Computed values

Q: What does r2SCAN+rVV10 give for the (11$\bar{2}$0) surface plane of As$_8$GeTi$_9$ [P$\bar{6}$m2, hexagonal]?
A: The surface energy is 1.7 J/m².

Task: estimate the DFT (r2SCAN) result for the (210) surface plane of Al$_2$FO$_5$Sb [Pnma, orthorhombic].
Answer: surface energy 1.3 J/m²

Task: estimate the DFT (r2SCAN) result for the (102) surface plane of Ge$_6$In$_{14}$PdS$_{28}$ [P$\bar{1}$, triclinic].
Answer: surface energy 0.2 J/m²

Task: estimate the DFT-PBEsol result for the (101) surface plane of Ba$_2$Bi [I4/mmm, tetragonal].
Answer: surface energy 0.4 J/m²